DFT results

Compound & Space group & Case & Theory & Calculated minimum direct band gap [eV] \\
\hline
Zn7MgS6Se2 & P3m1, trigonal & +3% (0001) biaxial strain & HSE06 & 2.729 \\